Simulation summary

DD-r2SCAN run on hexagonal gallium nitride, titanium interstitial (Tiᵢ), M_tot = 0 μ_B at q = +4, M_tot = 1 μ_B at q = +3 (remark: an unsure charge correction) finished: mass-weighted displacement ΔQ between the charge states (+4/+3) = 1.87 amu^½ Å, largest displacement of an atom between the charge states (+4/+3) = 0.16 Å
r2SCAN run on silicon-I, tellurium–gold complex (Te_{Si}–Au_{Si}), M_tot = 2 μ_B at q = +1, M_tot = 1 μ_B at q = 0 (remark: the spin is unsure) finished: mass-weighted displacement ΔQ between the charge states (+1/0) = 2.37 amu^½ Å, largest displacement of an atom between the charge states (+1/0) = 0.12 Å
HISS run on w-aluminum nitride, antisite nitrogen on the aluminum sublattice (N_{Al}), spin state with total moment 0 μB for defect charge 0 and 1 μB for defect charge -1, metastable form of the defect at charge 0 finished: mass-weighted displacement ΔQ between the charge states (0/-1) = 1.96 amu^½ Å, largest displacement of an atom between the charge states (0/-1) = 0.24 Å
DD-r2SCAN run on InGaZnO4 (space group P2/m), vacancy of O next to a vacancy of O, with its cations ordered, on the O site with 3 In + 1 Zn neighbours at a mean 2.12 Å and the O site with 3 In + 1 Zn neighbours at a mean 2.12 Å, net spin 1 μB at charge +1 and 0 μB at charge 0, in a metastable form at charge 0 (remark: one charge is never the lowest (negative U)) finished: mass-weighted displacement ΔQ between the charge states (+1/0) = 7.29 amu^½ Å, largest displacement of an atom between the charge states (+1/0) = 0.48 Å
HSE06 run on α-Al2O3 (space group R-3c), interstitial Au, net spin 0 μB at charge +5 and 1 μB at charge +4 (remark: the same atoms are lower as another defect; one charge is never the lowest (negative U); an unsure charge correction) finished: mass-weighted displacement ΔQ between the charge states (+5/+4) = 1.57 amu^½ Å, largest displacement of an atom between the charge states (+5/+4) = 0.18 Å
HSE06 run on beta-gallium(III) oxide, substitutional carbon impurity at the oxygen site (C_{O}), on O bonded to 3 Ga at 1.87 Å on average, magnetization 1 μB per cell at charge +1 and 0 μB per cell at charge 0 (remark: one charge is never the lowest (negative U)) finished: mass-weighted displacement ΔQ between the charge states (+1/0) = 2.41 amu^½ Å, largest displacement of an atom between the charge states (+1/0) = 0.19 Å
HISS run on monoclinic HfO2 (space group P21/c), N on O's site, on the O site with 3 Hf neighbours at a mean 2.08 Å, net spin 1 μB at charge +6 and 0 μB at charge +5, in a metastable form at charge +5 (remark: it has rearranged away from the named sites; an unsure charge correction) finished: mass-weighted displacement ΔQ between the charge states (+6/+5) = 3.64 amu^½ Å, largest displacement of an atom between the charge states (+6/+5) = 0.42 Å
HSE06 run on quartz (silica) (space group P3₂21), gold interstitial (Auᵢ), spin state with total moment 1 μB for defect charge 0 and 0 μB for defect charge -1, metastable form of the defect at charge 0 (remark: one charge is never the lowest (negative U)) finished: mass-weighted displacement ΔQ between the charge states (0/-1) = 2.98 amu^½ Å, largest displacement of an atom between the charge states (0/-1) = 0.24 Å
HSE06 run on beta-silicon nitride, rhodium interstitial (Rhᵢ), M_tot = 1 μ_B at q = +2, M_tot = 2 μ_B at q = +1 finished: mass-weighted displacement ΔQ between the charge states (+2/+1) = 1.59 amu^½ Å, largest displacement of an atom between the charge states (+2/+1) = 0.18 Å
HSE06 run on interstitial H near the interface of amorphous HfO2 on amorphous InGaZn4O7, 2.7 Å into the amorphous HfO2 from interface 1, bonded to 1 O at charge +1, bonded to 1 Ga + 1 Zn at charge -1 (remark: one site in one model; one charge is only metastable; its depth differs with its charge; this method missed its lab check; includes rebonding) finished: mass-weighted displacement ΔQ between the charge states (+1/-1) = 14.3 amu^½ Å
HSE06 run on O vacancy near the interface of Hf₀.₅Zr₀.₅O₂/SiO₂ on the (001) surface of Si, 2.3 Å into the amorphous SiO2 from interface 3, the second interface of SiO2 with Hf0.5Zr0.5O2, at a site bonded to 2 Si (remark: one site in one model; includes a wider rearrangement of the stack; not converged with the cell's size; this method missed its lab check; includes rebonding) finished: mass-weighted displacement ΔQ between the charge states (+2/0) = 30.8 amu^½ Å
DD-r2SCAN run on m-zirconium dioxide, substitutional rhodium impurity at the zirconium site (Rh_{Zr}), M_tot = 0 μ_B at q = -1, M_tot = 1 μ_B at q = -2 (remark: one charge is never the lowest (negative U)) finished: mass-weighted displacement ΔQ between the charge states (-1/-2) = 2.47 amu^½ Å, largest displacement of an atom between the charge states (-1/-2) = 0.30 Å
HSE06 run on O vacancy near the interface of HfO₂/SiO₂ on the (001) surface of Si, 3.5 Å deep in amorphous HfO₂ from its first interface with SiO₂, interface 2, site bonded to 3 Hf (remark: one site in one model; a metastable level; the glass itself may hold the carrier; a nearby site is lower; a lower state of another sort isn't counted; this method missed its lab check) finished: mass-weighted displacement ΔQ between the charge states (+1/0) = 3.6 amu^½ Å
HSE06 run on interstitial H near the interface of Si₃N₄ on the polar faces of Al₀.₂₅Ga₀.₇₅N, 1.4 Å into the amorphous Si3N4 from interface 1, the metal face, (0001), of Al0.25Ga0.75N against Si3N4, bonded to 1 N at charge +1, bonded to 1 Si at charge -1 (remark: one site in one model; a metastable level; the defect moves or rebonds away from this site; the H stays a proton, with its electrons on the stack's own atoms; this method missed its lab check; includes rebonding) finished: mass-weighted displacement ΔQ between the charge states (0/-1) = 7.7 amu^½ Å
r2SCAN run on Si2N2O (space group Cmc21), Zn on Si's site, net spin 1 μB at charge -1 and 0 μB at charge -2 finished: mass-weighted displacement ΔQ between the charge states (-1/-2) = 0.91 amu^½ Å, largest displacement of an atom between the charge states (-1/-2) = 0.10 Å
HSE06 run on an N vacancy near the interface of Si2N2O on Si(001), 4.6 Å into the amorphous Si2N2O from interface 2, at a site bonded to 3 Si (remark: one site in one model; one charge is only metastable; this method missed its lab check; includes rebonding) finished: mass-weighted displacement ΔQ between the charge states (+1/-1) = 13.6 amu^½ Å